Within r2SCAN+rVV10, a polar Pca2_1 ZrO2(001) slab between the Ti faces of two TiN(111) electrodes shorted together (film of 10 cation layers, rocksalt TiN strained to the film lattice, monodomain with sharp interfaces, P relative to cubic fluorite, layers numbered from one interface to the other in the direction of P) (remark: not checked against measurements) is found to have an out-of-plane polar cation-anion offset in cation plane 2 of 0.24 Å, an out-of-plane polar cation-anion offset in cation plane 3 of 0.26 Å, an out-of-plane polar cation-anion offset in cation plane 4 of 0.26 Å, an out-of-plane polar cation-anion offset in cation plane 5 of 0.26 Å, an out-of-plane polar cation-anion offset in cation plane 6 of 0.26 Å and an out-of-plane polar cation-anion offset in cation plane 7 of 0.26 Å. Within r2SCAN+rVV10, a ferroelectric Pca2_1 Hf0.5Zr0.5O2(001) film sandwiched between Mo(110) electrodes under short-circuit conditions (8 cation planes thick, ordered alloy, bcc Mo strained to fit the film, abrupt single-domain model, polarization counted from cubic fluorite, with Mg in place of all the outermost cations and 1 O removed for each outermost cation at its top interface, polarized away from the top interface, planes counted from the interface that the polarization points away from) (remark: not checked against measurements; the film became distorted at an interface) is found to have an out-of-plane polar cation-anion offset in cation plane 2 of 0.43 Å, an out-of-plane polar cation-anion offset in cation plane 3 of 0.26 Å, an out-of-plane polar cation-anion offset in cation plane 4 of 0.24 Å, an out-of-plane polar cation-anion offset in cation plane 5 of 0.24 Å, an out-of-plane polar cation-anion offset in cation plane 6 of 0.25 Å and an out-of-plane polar cation-anion offset in cation plane 7 of 0.23 Å. a shorted capacitor of wurtzite Al0.67Sc0.33N (0001) between Mo(110) electrodes (8 cation planes thick, ordered alloy with zigzag chains of the rarer cation, bcc Mo strained to fit the film, abrupt single-domain model, with 1/3 N removed for each outermost cation at its top interface, polarized away from the top interface, planes counted from the interface that the polarization points away from) was studied in r2SCAN+rVV10 (remark: not checked against measurements), where its out-of-plane polar cation-anion offset in cation plane 2 equals 0.52 Å, its out-of-plane polar cation-anion offset in cation plane 3 equals 0.52 Å, its out-of-plane polar cation-anion offset in cation plane 4 equals 0.52 Å, its out-of-plane polar cation-anion offset in cation plane 5 equals 0.52 Å, its out-of-plane polar cation-anion offset in cation plane 6 equals 0.52 Å and its out-of-plane polar cation-anion offset in cation plane 7 equals 0.52 Å. Within r2SCAN+rVV10, a ferroelectric Pca2_1 HfO2(001) film sandwiched between Mo(110) electrodes under short-circuit conditions (8 cation planes thick, bcc Mo strained to fit the film, abrupt single-domain model, polarization counted from cubic fluorite, with 1/2 N added for each outermost cation at its top interface, polarized toward the top interface, planes counted from the interface that the polarization points away from) (remark: not checked against measurements) is found to have an out-of-plane polar cation-anion offset in cation plane 2 of 0.27 Å, an out-of-plane polar cation-anion offset in cation plane 3 of 0.28 Å, an out-of-plane polar cation-anion offset in cation plane 4 of 0.29 Å, an out-of-plane polar cation-anion offset in cation plane 5 of 0.29 Å, an out-of-plane polar cation-anion offset in cation plane 6 of 0.29 Å and an out-of-plane polar cation-anion offset in cation plane 7 of 0.29 Å. a ferroelectric Pca2_1 ZrO2(111) film sandwiched between Ru(0001) electrodes under short-circuit conditions (6 cation planes thick, hcp Ru strained to fit the film, abrupt single-domain model, polarization counted from cubic fluorite, with 1 O removed for each outermost cation at its top interface, polarized away from the top interface, planes counted from the interface that the polarization points away from) was studied in r2SCAN+rVV10 (remark: not checked against measurements), where its out-of-plane polar cation-anion offset in cation plane 2 equals 0.20 Å, its out-of-plane polar cation-anion offset in cation plane 3 equals 0.20 Å, its out-of-plane polar cation-anion offset in cation plane 4 equals 0.20 Å, its out-of-plane polar cation-anion offset in cation plane 5 equals 0.20 Å and its out-of-plane polar cation-anion offset in cation plane 6 equals 0.25 Å. Within r2SCAN+rVV10, a shorted capacitor of polar (Pca21) Hf0.5Zr0.5O2 (001) between Ti-ended TiN(111) electrodes (8 cation planes thick, ordered alloy, rock-salt TiN strained to fit the film, abrupt single-domain model, polarization counted from cubic fluorite, with Pt in place of the metal of the electrode's first plane at its top interface, polarized toward the top interface, planes counted from the interface that the polarization points away from) (remark: not checked against measurements; an electrode reconstructed) is found to have an out-of-plane polar cation-anion offset in cation plane 2 of 0.34 Å, an out-of-plane polar cation-anion offset in cation plane 3 of 0.35 Å, an out-of-plane polar cation-anion offset in cation plane 4 of 0.36 Å, an out-of-plane polar cation-anion offset in cation plane 5 of 0.36 Å, an out-of-plane polar cation-anion offset in cation plane 6 of 0.37 Å and an out-of-plane polar cation-anion offset in cation plane 7 of 0.38 Å.